* Hf2CuSi4 (space group Cmcm), (001) surface, 7.3 Å film: r2SCAN work function 4.33 eV
* MgPtSn(10$\bar{1}$0) surface (space group #189), 4.3 Å slab: MS-PBEl (remark: doubtful) density of states within about 0.2 eV of the Fermi level 0.352 states/eV per atom
* Ge$_{4}$Si$_{11}$C (space group #6): HSE06 density of states within about 0.4 eV of the Fermi level 0.031 states/eV per atom
* NbRhAl$_{2}$, slab cut parallel to the (110) plane, ~8 Å thick, indexed on the ordered crystal's axes, outermost Al replaced by Ru: HSE06 work function 4.76 eV
* Mg$_{4}$RhNi (space group #97): PBEsol volume 17.5 Å³/atom
* TaPtSe$_{5}$ (space group #63), two-dimensional structure, 2 layers thick: r2SCAN+D3(BJ) computed band gap 0.00 eV
* VW$_{2}$GeSi$_{5}$(100) surface (space group #42), 9.0 Å slab: HISS density of states within about 0.2 eV of the Fermi level 0.411 states/eV per atom
* Sc2Ru3Al (space group Cmmm), (100) surface, 10.8 Å film: MS-B86bl density of states within about 0.2 eV of the Fermi level 0.924 states/eV per atom